Simulation summary

crystal & system & theory & remark & normal kinetic energy of the departing fragment at 162.01 fs [eV] & normal kinetic energy of the departing fragment at 229.96 fs [eV] & normal kinetic energy of the departing fragment at 333.13 fs [eV] \\
\hline
initially clean m-HfO2(-111) carrying 0.8 added HF per nm² & recoil ejection of HfF from the surface, collective outward surface-normal recoil of 16.88 eV on HfF with its co-shared ligands, 6 Hf-O and 1 F-Hf substrate bonds, Hf 1.71 Å below the highest atom, 1.31 nm² cell, 0 K, one trajectory, ejecta = kicked atoms and ligands that came along, less those that separated & r2SCAN molecular dynamics & may be off, as the trajectory didn't conserve energy well & 1.06 & 0.38 & 0.18 \\